When monoclinic GeSi3O8 [C2] (biaxially strained by +0.8% in the (001) plane) is calculated with rigid-ion Morse (force field), the energy difference ΔE with respect to the unstrained lattice is 0.220 meV atom⁻¹ and the mean in-plane stress (negative in compression) is 0.288 GPa.